Computed values

Al2MoTe4 (space group Cmcm, No. 63) by r²SCAN+rVV10 -> volume 35.5 Å³/atom